When the electron-attachment-induced cleavage of vapor-phase CHClBrI into neutral CHBrI and the atomic chlorine anion is calculated with PBE0-D3(BJ)//ωB97X-D3(BJ) (remark: not checked against measurements), the thermochemical threshold Eth(0 K) is -0.43 eV.
When the etch step *Hf + *OH + HCl(g) + H2O(g) → *Hf-Cl + H2O(g) + H2O(g) (HCl turning OH into H2O, with H2O as the proton's relay) on hydroxylated m-HfO2(001) [7.6 bridging OH nm⁻²] (simulation cell with a 1.06 nm² cross-section parallel to the surface) is calculated with r2SCAN+rVV10, the new Hf–Cl bond length in the product is 2.51 Å.
We ran BEEF-vdW on rev-vdW-DF2 geometries on an ordered monolayer of the phosphonic acid C6H7O3P (R-PO(OH)2 → RPO3H* + ½ H2, R = phenyl) on bare Ta(110) (remark: not checked against measurements; a small difference, which magnifies errors) and found that its ΔE per added molecule (3.72 → 4.35 molecules/nm², ΔE < 0 favorable) is -3.0 eV.
When N at the coincidence interface of Ir(111) with N-terminated WC-type TaN(0001) (1 solute per 1.02 nm², 16:13 surface unit cell match, twist angle 13.9°, TaN strain 2.7% and 2.7%) is calculated with r2SCAN (remark: not checked against measurements; an idealized interface, with no sites tried inside the TaN; the fracture surfaces are metastable), the fracture-surface segregation energy of an interstitial solute relative to bulk Ir, solute on the TaN side (negative if bound) is -1.72 eV.
When the gas-phase dissociative ionization e⁻ + B(vinyl)Cl2 → BCl2 + C2H3⁺ + 2 e⁻ is calculated with r2SCAN-D4//ωB97X-D3(BJ) (remark: not checked against measurements), the thermochemical threshold Eth(0 K) is 13.37 eV.
We ran r2SCAN-D4//ωB97X-D3(BJ) on the gas-phase dissociative electron attachment e⁻ + InMe2(OSiH3) → InMe2⁻ + SiH3O (remark: not checked against measurements) and found that its thermochemical threshold Eth(0 K) is 2.92 eV.
When Hf0.25Zr0.75O2 (polar orthorhombic Pca2₁) doped with Gd on 12.5% of the cation sublattice and charge-balanced by vacancies on 3.12% of O sites (stress-free, one Zr21Hf7Gd4O62 SQS, monodomain, 1 = long axis, 3 = polarization direction with fluorite as the nonpolar reference) is calculated with r2SCAN+rVV10 (remark: the polar phase is strongly distorted; a more distorted form of the stress-free polar phase is lower; linear only in small strains), the C33 at fixed internal atomic coordinates is 428 GPa.
We ran HSE06 on r2SCAN geometries on a Ga atom (bonded to 4 O at 1.80 to 1.89 Å) (the lower in coupling of 2 such) in InGaZnO4 in the amorphous phase (pristine, quenched model 7) (remark: such values missed their lab check; a learned potential made the glass) and found that its ⁷¹Ga quadrupole coupling constant (C_Q) is -27.5 MHz.
When Cl on N's site in free-standing monolayer h-BN is calculated with HSE06 (remark: depends on the cell's size; not checked against measurements), the formation energy when neutral (from Cl2 gas and N2 gas) is 4.73 eV.
We ran r2SCAN+rVV10 on antipolar orthorhombic (Pbca) ZrO2 with Y on 6.25% of the cation sites and Ta on 6.25% of the cation sites (clamped to the polar phase's (001) plane at +2% biaxial strain, in its own lowest orientation, one quasi-random Zr28Y2Ta2O64 cell) (remark: not checked against measurements) and found that its min(apc, bpc, cpc) is 4.958 Å, its second-longest pseudocubic lattice parameter is 5.170 Å and its largest pseudocubic lattice parameter is 5.379 Å.
We ran r2SCAN+rVV10 on one CH4 molecule in amorphous Si40O40N18C10H14 cell representing SiOCN with 11 at.% H (lowest-energy interstitial site of one cell, centre 2.79 Å from the nearest pristine host atom, shortest nonbonded contact H···H 2.25 Å, static configuration) (remark: the glass is a bond-switching model) and found that its atoms-in-molecules (AIM) net molecular charge is 0.00 e, its length of the molecule's longest bond is 1.095 Å, its Δr_max of the host atoms is 0.07 Å and its energy cost of deforming the glass is 0.00 eV.
When the gas-phase dissociative ionization e⁻ + MoO2H → Mo(O)H + O⁺ + 2 e⁻ is calculated with r2SCAN-D4//ωB97X-D3(BJ) (remark: not checked against measurements), the thermochemical threshold Eth(0 K) is 20.36 eV.
We ran PBEsol on the junction of (110)-oriented bcc molybdenum with (001)-oriented B20-phase CoSi (bottom-up sequence, lattice matching 8:3 (surface cells), largest strain 2.2%, in-plane rotation of close-packed rows 10° per successive crystal) (remark: the same calculation in r2SCAN missed its lab check; an idealized interface) and found that its work of adhesion of CoSi on Mo is 4.09 J m-2.
When N2 on an initially clean (10-10) surface of GaN (adsorbed without dissociation, 1.01/nm²) is calculated with ωB97M-V//r2SCAN+rVV10 (remark: not checked against measurements), the Ead (negative values indicate attraction to the surface) is -0.27 eV.
When an O atom (bonded to 1 In, 1 Ga and 1 Zn; 3.81 Å from the defect) at interstitial H (charge -1; as a hydroxyl; nearest metals Ga at 2.4 Å, In at 2.7 Å, In at 2.8 Å, Ga at 3.1 Å and Zn at 3.4 Å) in amorphous oxide with a metal composition of In:Ga:Zn = 1:3:2 is calculated with HSE06 on r2SCAN geometries (remark: such values missed their lab check; a learned potential made the glass; metals trap two of the electrons, and in HSE06 such forms are almost never as stable as charge +1), the ¹⁷O quadrupolar coupling constant C_Q is 5.42 MHz.
When a pair of neutral Hf and W atoms in vacuum (lowest-energy state found, with respect to the isolated atoms) is calculated with scalar-relativistic Hartree-Fock (remark: not checked against measurements; lacks spin-orbit coupling, which matters here), the interatomic potential energy U(r) at r = 1.1 Å is 159.5 eV, the interatomic potential energy U(r) at r = 1.2 Å is 98.67 eV, the interatomic potential energy U(r) at r = 1.3 Å is 61.65 eV, the interatomic potential energy U(r) at r = 1.4 Å is 38.82 eV, the interatomic potential energy U(r) at r = 1.5 Å is 24.64 eV and the interatomic potential energy U(r) at r = 1.6 Å is 15.68 eV.
We ran HSE06 on polar o-HfO2 co-doped with cation-site Nb (3.12%) and anion-site N (1.56%) (relaxed lattice parameters and positions (zero stress), one Hf31NbO63N SQS, no configurational averaging) (remark: not checked against measurements) and found that its mean electronic dielectric constant is 4.51.
We ran r2SCAN+rVV10 on rev-vdW-DF2 geometries on an ordered monolayer of the silanetriol C10H7F17O3Si (O-H* + R-Si(OH)3 → O-Si(OH)2R* + H2O, R = 1H,1H,2H,2H-perfluorodecyl) on α-quartz SiO2(0001) with 9.7 geminal silanols per nm² (2.44 molecules per nm², 1 per cell) (remark: this kind of calculation missed its lab check; such changes were mostly too negative; the silanes aren't cross-linked) and found that its work function change upon coating (vacuum level shift, no band bending) is 0.90 eV.
When a Zn atom (bonded to 4 O at 1.96 to 2.01 Å) in amorphous In-Zn-O with In:Zn = 1:5 (pristine, quenched model 2) is calculated with HSE06 on r2SCAN geometries (remark: such values missed their lab check; a learned potential made the glass; the sign means little, as η is near 1), the C_Q(⁶⁷Zn) is 15.4 MHz.
When the reaction 11 Al(C2H5)3(g) + RuF5(g) → RuAl6(s) + 5 Al(C2H5)2F(g) + 23/2 C2H4(g) + 23/2 C2H6(g) is calculated with ωB97M(2) with measured sublimation enthalpies and rev-vdW-DF2's formation energy of the solid (remark: the same calculation in ωB97M-V missed its lab check), the heat of reaction at 298 K (ΔH) is -13.01 eV.
We ran r2SCAN on a Ga atom (bonded to 4 O; 2.51 Å from the defect) at interstitial H (charge -1; as H on metal; nearest metals Ga at 1.5 Å, Ga at 2.5 Å, In at 2.6 Å, In at 3.0 Å and In at 3.1 Å) in amorphous oxide with a metal composition of In:Ga:Zn = 2:2:1 (remark: not checked against measurements; a learned potential made the glass; usually not the lowest form at this charge; includes a lasting rearrangement of the glass; without the cell's charged background, about 0.2 eV higher per unit of positive charge; with the core hole its sign may differ) and found that its initial-state Ga 1s binding energy relative to the average for gallium in the defect-free film is 0.06 eV and its Ga 1s binding energy shift without final-state effects, relative to the same atom in the absence of the defect is -0.04 eV.
We ran LDA on the polar Pca2₁ phase of ZrO2 with 6.25 cat.% Y and 6.25 cat.% Nb (0 GPa, one Zr28Y2Nb2O64 quasirandom supercell, spatially uniform +P to −P switching, tetragonal pathway) (remark: the same calculation in r2SCAN+rVV10 missed its lab check; probably an upper bound; real films switch at far lower fields) and found that its forward-switching intrinsic Ec, from the steepest gradient of the energy–polarization path is 9.0 MV/cm and its intrinsic Ec from the steepest slope of the path (backward) is 9.6 MV/cm.
When the 180° domain wall on (11-20) in wurtzite Al0.958Sc0.042N (the armchair inversion boundary, one random arrangement of 240 sites) is calculated with HSE06 on r2SCAN+rVV10 geometries (remark: not checked against measurements), the wall energy is 273 mJ/m² and the mean Eb for domain wall motion by one step, wall kept flat is 290 mJ/m².
When H migration by the interstitial mechanism in Os (P63/mmc) is calculated with r2SCAN+rVV10 on rescaled r2SCAN geometries (remark: the same calculation in r2SCAN missed its lab check on activation energies), the migration energy Em along [001] excluding zero-point energy is 0.44 eV and the diffusion barrier along [001] with r2SCAN zero-point correction is 0.51 eV.
When the gas-phase dissociative electron attachment e⁻ + SnH(OMe)3 → SnH(OMe)2⁻ + OCH3 is calculated with PBE0-D3(BJ)//ωB97X-D3(BJ) (remark: not checked against measurements), the thermochemical threshold Eth(0 K) is 0.55 eV.
We ran r2SCAN on off-center C on the Pd site in Al3Pd2 (#164) (remark: not checked against measurements) and found that its formation energy relative to the most stable C site in the extreme Pd-rich limit, where a native defect has zero formation energy is 0.10 eV, its formation energy relative to the most stable C site in the extreme Al-rich limit, where a native defect has zero formation energy is 0.00 eV and its formation energy relative to the most stable C site, at the midpoint of the chemical potential range is 0.00 eV.
When the reaction Ru(C2H5)Cp(CO)2(g) + 7 (CH3)2NNH2(g) → Ru(s) + 7 CH3NCH2(g) + 7 HCN(g) + 2 CO(g) + 12 H2(g) is calculated with RPBE//rev-vdW-DF2 (remark: this method missed its lab check, putting depositions too far uphill), the reaction energy (electronic) is 11.58 eV, the ΔG at 200 °C with each gas at 1 bar is -5.79 eV, the ΔG at 300 °C with each gas at 1 bar is -8.67 eV and the ΔG at 400 °C with each gas at 1 bar is -11.58 eV.
We ran harmonic transition-state theory on RPBE//rev-vdW-DF2 on MoCl3(ads) → MoCl2(ads) + Cl(ads) on Si-terminated Mo5Si3(110) and found that its log10(kf/s⁻¹) at 200 °C is 5.2, its log10(kf/s⁻¹) at 300 °C is 6.4, its log10(kf/s⁻¹) at 400 °C is 7.3 and its log10 of the backward rate constant in site⁻¹ s⁻¹ at 300 °C and unit coverages is 6.5.
When the (Mg_Si–V_C) defect complex in 4H-SiC (#186) (4H, charge state +1, S = 1/2, hexagonal Si and quasi-cubic C sites, approximately C1 symmetry) is calculated with PBEsol on HSE06 geometries, the integrated spin density summed over all C sites is 0.86 electrons, the integrated spin density summed over all Mg sites is 0.05 electrons and the integrated spin density summed over all Si sites is 0.09 electrons.
We ran r2SCAN+rVV10 on rescaled r2SCAN geometries on Cl at a vacancy trap on the Ta sublattice of Ta2N (#162) (Cl with 5 Ta and 4 N neighbors) (remark: not checked against measurements; the lowest interstitial has a host atom off its site, which may take a high barrier to reach) and found that its interstitial Cl–vacancy binding energy without zero-point correction (positive = attractive) is 4.88 eV and its trapping energy of interstitial chlorine at the vacancy (positive if trapping is favourable, including r2SCAN zero-point energy) is 4.90 eV.
When the reaction MnO(OH)(g) + e⁻ → MnO⁻(g) + OH(g) is calculated with B2GP-PLYP-D3(BJ)//ωB97X-D3(BJ) (remark: not checked against measurements; spin-contaminated), the thermochemical threshold Eth(0 K) is 2.31 eV.
We ran BEEF-vdW + harmonic transition-state theory on rescaled rev-vdW-DF2 geometries and vibrations on inward diffusion of H at the W(110) surface (1.8 H atoms/nm², from its most stable site up to 2.15 Å deep to that 2.15 to 4.3 Å deep, no tunneling) and found that its log10 k (k in s⁻¹) at 200 °C is 9.3, its log10 k (k in s⁻¹) at 300 °C is 10.0 and its log10 k (k in s⁻¹) at 400 °C is 10.5.